Calculated properties

With r2SCAN+rVV10, we obtain for MoTiHf4 [Amm2] a density of states within about 0.2 eV of the Fermi energy of 1.048 states/eV per atom.

Calculations on TiMoS3Se [R3m] with DFT-LDA yield a density of states within about 0.2 eV of the Fermi energy of 0.344 states/eV per atom.

Calculations on In2NSb [P3m1] with DFT-LDA yield a density of states within about 0.2 eV of the Fermi energy of 0.360 states/eV per atom.

Calculations on Rh7Si [Fm-3m] with DFT (PBEsol) yield a density of states within about 0.2 eV of the Fermi energy of 0.938 states/eV per atom, a G_VRH of 153.6 GPa, a Hill-averaged Young's modulus of 391.1 GPa, an elastic stiffness constant C11 of 428.8 GPa, an elastic stiffness constant C12 of 215.8 GPa and an elastic stiffness constant C44 of 196.4 GPa.

Calculations on Al5Rh2Ti [Cm] (keeping the TiNi2Al5 lattice) with HSE06 hybrid DFT yield a density of states within about 0.2 eV of the Fermi energy of 0.383 states/eV per atom.

With r2SCAN+D3(BJ), we obtain for YLuAsSb [R3m] (keeping the LaYAsSb lattice) a density of states within about 0.2 eV of the Fermi energy of 0.093 states/eV per atom.

With DFT (PBEsol), we obtain for Cu5Ir2Ni [Pmmm] a density of states within about 0.2 eV of the Fermi energy of 0.982 states/eV per atom.

With r2SCAN-L, we obtain for NiCuAl [Imma] a density of states within about 0.2 eV of the Fermi energy of 0.509 states/eV per atom.